Calculated properties

At the r²SCAN level, Mg2Cu3Si-type Co3GeMn2 (biaxial ε∥ = -0.5%, (11-20) plane) shows a strain normal to the (11-20) plane of 0.338 %.
According to r²SCAN, h-ZrRuP (space group P-62m) (-0.5% biaxial strain in the (11-20) plane) has a strain normal to the (11-20) plane of 0.451 %.
At the HSE06 level, trigonal Cd6Hg2S7Se (space group No. 156) (biaxial ε∥ = +1%, (11-20) plane) shows a strain normal to the (11-20) plane of -1.078 %.
According to r²SCAN, rhombohedral AuGa3Zr2 (space group No. 166) (biaxial ε∥ = +2.4%, (11-20) plane) has a strain normal to the (11-20) plane of -1.602 %.